DFT results

PBE+D3(BJ) run on Al2AsBi [P3m1], neutral As-on-Al antisite (next to 1 As and 3 Bi), 36-atom cell (remark: doubtful) finished: total spin magnetic moment of the cell = 0.242 Bohr magnetons, maximum site-projected spin moment = 0.066 Bohr magnetons
PBEsol run on WTe2, neutral W vacancy in a sheet, 36-atom cell (remark: doubtful) finished: total spin magnetic moment of the cell = 2 Bohr magnetons
PBEsol run on InNbO4 [P2/c], Ti substituting for Nb, 1 in 4 finished: total spin magnetic moment of the cell = 1 Bohr magnetons, maximum site-projected spin moment = 0.120 Bohr magnetons
PBE+D3(BJ) run on MgZn2O3 [No. 164], neutral vacant Zn site, 24-atom supercell under +3% (0001) biaxial strain ({111} of the parent cubic lattice) finished: total spin magnetic moment of the cell = 2 Bohr magnetons, maximum site-projected spin moment = 0.308 Bohr magnetons
BLYP run on monoclinic Y2O3 [C2/m], neutral Y vacancy (site 2 of 3), 30-atom cell finished: total spin magnetic moment of the cell = 3 Bohr magnetons, maximum site-projected spin moment = 0.618 Bohr magnetons
PBE run on YBiO4 [No. 141], Ba dopant on an Y site, 1 of 4 replaced (remark: doubtful) finished: total spin magnetic moment of the cell = 0.332 Bohr magnetons, maximum site-projected spin moment = 0.071 Bohr magnetons
PBE run on MoWO6 [P4mm], neutral O vacancy (next to 1 W), 32-atom cell (remark: doubtful: the moment doesn't fit the electron count, so bands are partly filled on this k-mesh) finished: total spin magnetic moment of the cell = 0.560 Bohr magnetons, maximum site-projected spin moment = 0.118 Bohr magnetons
PBEsol run on Ga4PAs2Sb [No. 160], Ge dopant on a Sb site, 1 of 4 replaced (remark: doubtful: the moment doesn't fit the electron count, so bands are partly filled on this k-mesh) finished: total spin magnetic moment of the cell = 0.534 Bohr magnetons, maximum site-projected spin moment = 0.043 Bohr magnetons
BLYP+D3 run on BiSbSe3, As dopant on a Se site (next to 3 Sb) in a sheet, 1 of 21 replaced (remark: doubtful: the moment doesn't fit the electron count, so bands are partly filled on this k-mesh) finished: total spin magnetic moment of the cell = 0.693 Bohr magnetons, maximum site-projected spin moment = 0.107 Bohr magnetons
PBE run on InGa5As5Sb [No. 156], neutral Sb-on-Ga antisite defect (site 5 of 5), simulation box of 36 atoms (remark: doubtful) finished: total spin magnetic moment of the cell = 0.269 Bohr magnetons, maximum site-projected spin moment = 0.025 Bohr magnetons
PBEsol+D3 run on demicheleite-(Cl) (BiSCl) [Pnma], neutral S-on-Cl antisite, 24-atom cell finished: total spin magnetic moment of the cell = 1 Bohr magnetons, maximum site-projected spin moment = 0.623 Bohr magnetons
PBE run on gahnite (ZnAl2O4), neutral H interstitial, simulation box of 28 atoms finished: total spin magnetic moment of the cell = 1 Bohr magnetons, maximum site-projected spin moment = 0.287 Bohr magnetons
PBEsol run on HfTeF2 [P4/mmm], V substituting for Hf, 1 in 8 (remark: doubtful: the moment doesn't fit the electron count, so bands are partly filled on this k-mesh) finished: total spin magnetic moment of the cell = 1.564 Bohr magnetons, maximum site-projected spin moment = 1.993 Bohr magnetons
mBJ run on CaMg3H8 [No. 71], neutral vacant H site (next to 1 Ca, 1 H and 2 Mg), simulation box of 24 atoms finished: total spin magnetic moment of the cell = 1 Bohr magnetons, maximum site-projected spin moment = 0.073 Bohr magnetons
r2SCAN run on InGaAl2N4 [P-42m], neutral Ga vacancy, 32-atom cell finished: total spin magnetic moment of the cell = 3 Bohr magnetons, maximum site-projected spin moment = 0.458 Bohr magnetons
PW91 run on MgCdZn4O6 [Cm], neutral Zn vacancy (site 1 of 4), 36-atom cell finished: total spin magnetic moment of the cell = 1.985 Bohr magnetons, maximum site-projected spin moment = 0.311 Bohr magnetons